DFT results

[ωB97M-V/SMD//B3LYP-D4] HF-induced splitting of Y(OH)2(H2O)-OY(OH)2(H2O) (Y2O3 model cluster) at its Y–O bond with H3O⁺ as co-reactant under aqueous conditions, extra explicit H2O: 3, etchant: 1 M and pre-associated, path: alternative to the lowest found, first step: metal binds the incoming group (remark: this method missed its lab check; the metal has fewer neighbors than in many solids, so may react far more easily than its film; the metal may hold too few waters; ωB97M-V's barriers on metals are below measured ones; forms with a further bridge, which can be much lower, were left out): free energy of activation ΔG_act (25 °C, max. rise from reactants or any prior minimum) = 47.0 kJ/mol
[RPBE on r²SCAN geometries] IrSi (Pnma), interstitial Re (remark: not checked against measurements): dissolution energy of Re, referenced to bulk Re = 2.71 eV